DFT results

Compound, Functional, Ga-F distance to the leaving ligand in the reactant [Å], Total Wiberg-Mayer bond order to the leaving ligand, Relaxed force constant of the bond that breaks [N/m], Bader charge on the leaving ligand in the reactant [e], Electronic dissociation energy to unrelaxed fragments [kJ/mol]
gas-phase reaction GaMeF2 → GaMeF + F, PBE0-D3(BJ), 1.740, 0.70, 413, -0.73, 535